Computed values

Calculations on Pt3SiGe in Cmcm with r²SCAN-L (remark: doubtful: it includes the strain energy of another functional's geometry) yield an energy of mixing from Pt3Ge2 and Pt3Si2 in the Cmcm structure of -16.50 meV/atom.